Compound & Symmetry & Case & Functional & Result & observed \\
\hline
CeCdV$_{2}$O$_{8}$ & I-4m2 & - & DFT-r2SCAN & formation energy -2.67 eV per atom & - \\
PbBiSbTe$_{4}$ & R3m & - & DFT-r2SCAN & magnetic moment 0.00 μB per atom & - \\
Tm$_{2}$NiGe$_{6}$ & Amm2 & - & DFT-PBE & volume 19.0 Å³ per atom & - \\
RbLuHfO$_{4}$ & C2/m & - & DFT-r2SCAN & density 7.47 g/cm³; energy above competing phases 6 meV/atom; cohesive energy 6.61 eV/atom & - \\
SrPtP & P-6m2 & - & DFT-r2SCAN & calculated band gap 0.00 eV & - \\
CsTlF$_{3}$ & I4/m & - & r2SCAN+rVV10 & calculated band gap 2.69 eV & - \\
Pt$_{2}$CrO$_{6}$ & Pmn2$_{1}$ & - & r2SCAN+U & volume 10.8 Å³ per atom & - \\
hexagonal NiSe & - & - & r2SCAN linear response, mean field & mean-field Néel temperature by linear response 729 K & - \\
Co2FeO3F & Ima2 & - & r2SCAN+U+rVV10 & magnetic moment 0.71 μB per atom & - \\
NaAg$_{3}$Te$_{2}$ & P-3m1 & - & HSEsol & volume 31.2 Å³ per atom & - \\
Al$_{3}$PSe$_{3}$ & Cm & - & DFT-r2SCAN & electronic permittivity by r2SCAN 5.98 & - \\
monoclinic ScOF & P2$_{1}$/c & - & r2SCANh & formation energy -4.12 eV per atom & - \\
NaCoSnO4 & P21/c & - & DFT-r2SCAN & formation energy -1.67 eV per atom & - \\
K$_{2}$CrCl$_{4}$ & Cmce & - & r2SCAN+U+rVV10 & volume 26.9 Å³ per atom & - \\
Si$_{2}$H$_{6}$ClF & Pc & - & r2SCAN+rVV10 & formation energy -0.60 eV per atom & - \\
Ca(BH$_{4}$)$_{2}$ & I-42d & - & DFT-HSE06 & volume 16.0 Å³ per atom & - \\
PbLu$_{2}$O$_{4}$ & Cmcm & - & DFT-r2SCAN & magnetic moment 0.00 μB per atom & - \\
bismoclite (BiOCl) & P4/nmm & - & DFT-PBE & formation energy -1.26 eV per atom & formation enthalpy = -369 kJ/mol (tetragonal) \\
Pd2P2O7 & P-31m & - & DFT-r2SCAN & density 4.37 g/cm³; energy above competing phases 111 meV/atom; cohesive energy 4.70 eV/atom & - \\
CdThF$_{6}$ & P2$_{1}$/m & - & DFT-HSE06 & calculated least direct gap 7.55 eV & - \\
Hf$_{3}$W$_{3}$In$_{2}$ & P4/mmm & - & DFT-r2SCAN & density 13.96 g/cm³; energy above competing phases 126 meV/atom; cohesive energy 6.05 eV/atom; states at Fermi level 0.75 per eV per atom & - \\
Nb$_{2}$CCl$_{2}$ & R-3m & - & r2SCAN+D3 & magnetic moment 0.00 μB per atom & - \\
Rb$_{2}$GeBr$_{6}$ & Fm-3m & - & DFT-PBE & density 3.81 g/cm³; energy above competing phases 41 meV/atom; cohesive energy 2.60 eV/atom & - \\
Gd$_{2}$O$_{2}$(SO$_{4}$) & C2/c & - & DFT-r2SCAN & largest atomic moment 6.86 μB; magnetisation 0.00 T; lead of parallel spins over the best other order -4 meV per magnetic atom & - \\
VMo$_{3}$ & Fm-3m & - & DFT-r2SCAN & magnetic moment 0.00 μB per atom & - \\
BaIr3ZnAl4 & Cmcm & - & DFT-PBEsol & magnetic moment 0.00 μB per atom & - \\
La$_{2}$Fe$_{2}$N$_{5}$ & P4/mmm & - & DFT-r2SCAN & largest atomic moment 2.45 μB; magnetisation 0.00 T; size of the spin polarisation at Fermi level 0.0 %; lead of parallel spins over the best other order -34.6 meV per magnetic atom & - \\
Hf$_{5}$TaSn$_{2}$B & Amm2 & - & DFT-r2SCAN & magnetic moment 0.00 μB per atom & - \\
Mn(BF$_{4}$)F & I-4 & - & r2SCAN+U+rVV10 & largest atomic moment 4.13 μB; magnetisation 0.00 T; lead of parallel spins over the best other order -10.5 meV per magnetic atom & - \\
CaSmMn$_{2}$O$_{5}$ & P2$_{1}$ & - & a learned potential, on a structure that the potential relaxed and DFT didn't & volume by a learned potential, on a structure that it relaxed and DFT didn't 12.93 Å³ per atom; formation energy by a learned potential, on a structure that it relaxed and DFT didn't -2.740 eV per atom; energy above rivals by a learned potential, on a structure that it relaxed and DFT didn't 114 meV per atom & - \\
BaV$_{2}$F$_{7}$ & C2/c & - & DFT-r2SCAN & magnetic moment 0.50 μB per atom & - \\
OsSiSe & Pmn2$_{1}$ & non-spin-polarized & DFT-r2SCAN & formation energy -0.26 eV per atom & - \\